Calculated properties

With r2SCAN+rVV10, we obtain for the band of the umbrella of CH3 bonded to Si (3 modes per cell) at the reacting site after the step SiMe3(NMe2) → SiMe3* + NMe2* on adsorbate-free α-quartz SiO2(0001) closed by ≡Si-O-Si≡ bridges (computational cell 1.4 nm² in area) (remark: such values missed their lab check in r2SCAN+rVV10; the product may have lower forms) a harmonic vibrational frequency (intensity-weighted average) of 1265 cm^-1 and a harmonic frequency ω of the deuterated analog (D for H) of 1007 cm^-1.